Calculated properties

Compound, Case, Theory, Remark, Initial-state oxygen 1s core-electron binding energy minus its mean value in the film without defects [eV], "O 1s binding energy shift in the initial-state approximation, relative to the same atom without the defect [eV]"
amorphous In-Ga-Zn oxide (In:Ga:Zn = 1:4:1), "O atom (bonded to 2 Ga and 1 Zn; 3.96 Å from the defect) at an O vacancy (charge +2; the missing O was bonded to 1 In and 2 Ga; nearest metals In at 2.2 Å, Ga at 2.7 Å, Ga at 2.8 Å, In at 3.3 Å and Ga at 3.5 Å)", DFT (r2SCAN), "not checked against measurements; a learned potential made the glass; without the cell's charged background, about 0.2 eV higher per unit of positive charge; with the core hole its sign may differ", 0.09, -0.07